First-principles data

Calculations on an ordered monolayer of the phosphonic acid C4H11O3P (R-PO(OH)2 → RPO3* + H2, R = butyl) on pristine NiAl(110) with rev-vdW-DF2 (remark: this kind of calculation missed its lab check; at one density or more, the molecules pull a cation off the surface, and may etch it) yield a preferred areal density based on per-molecule energy (3.46 versus 4.33) of 3.46 molecules/nm².

Calculations on an ordered monolayer of the alcohol C4H10O (R-OH → RO* + ½ H2, R = butyl) on pristine Mo(110) with r²SCAN+rVV10 on rev-vdW-DF2 geometries (remark: this kind of calculation missed its lab check) yield a grafting density giving the lowest per-molecule energy (of 3.58, 4.09 and 4.77) of 3.58 molecules/nm².

With rev-vdW-DF2, we obtain for an ordered monolayer of the thiol C18H38S (R-SH → RS* + ½ H2, R = octadecyl) on bare θ-TaN(0001), ending in Ta (remark: this kind of calculation missed its lab check) a grafting density giving the lowest per-molecule energy (of 3.84, 4.48 and 5.38) of 3.84 molecules/nm².

Calculations on an ordered monolayer of the thiol C8H18S (R-SH → RS* + ½ H2, R = octyl) on pristine Re(0001) with r²SCAN+rVV10 on rev-vdW-DF2 geometries (remark: this kind of calculation missed its lab check) yield a grafting density giving the lowest per-molecule energy (of 3.81, 4.36 and 5.08) of 3.81 molecules/nm².

Calculations on an ordered monolayer of the phosphonic acid C6H7O3P (R-PO(OH)2 → RPO3H* + H*, R = phenyl, H* on a surface anion) on pristine RuO2(110) with r²SCAN+rVV10 on rev-vdW-DF2 geometries (remark: this kind of calculation missed its lab check; r2SCAN+rVV10's magnetism here may be an artefact; at one density or more, not every molecule is bonded to the surface; at one density or more, protons moved, so the layer isn't quite the equation's product; at one density or more, without spin, though the layer may be magnetic) yield a grafting density giving the lowest per-molecule energy (of 2.55, 3.4 and 5.1) of 2.55 molecules/nm².

Calculations on an ordered monolayer of the sulfonic acid C4H10O3S (R-SO3H → RSO3* + H*, R = butyl, H* on a surface anion) on pristine GaN(10-10) with r²SCAN+rVV10 on rev-vdW-DF2 geometries (remark: this kind of calculation missed its lab check) yield a grafting density giving the lowest per-molecule energy (of 2.43, 3.04 and 4.06) of 3.04 molecules/nm².

With rev-vdW-DF2, we obtain for an ordered monolayer of the phosphonic acid C8H19O3P (R-PO(OH)2 → RPO3H* + H*, R = octyl, H* on a surface anion) on bare rutile SnO2(110) (remark: this kind of calculation missed its lab check; sensitive to the slab's thickness; at one density or more, not every molecule is bonded to the surface; at one density or more, a proton has passed between the heads, so the equation gives their average form; at one density or more, protons moved, so the layer isn't quite the equation's product) a grafting density giving the lowest per-molecule energy (of 2.33, 3.11 and 4.66) of 2.33 molecules/nm².

Calculations on an ordered monolayer of the phosphonic acid C18H39O3P (R-PO(OH)2 → RPO3H* + H*, R = octadecyl, H* on a surface anion) on β-Ga2O3, clean (010) surface with r²SCAN+rVV10 on rev-vdW-DF2 geometries (remark: this kind of calculation missed its lab check; at one density or more, protons moved, so the layer isn't quite the equation's product; at one density or more, includes a rearrangement of the surface) yield a grafting density giving the lowest per-molecule energy (of 1.46, 2.91 and 4.37) of 1.46 molecules/nm².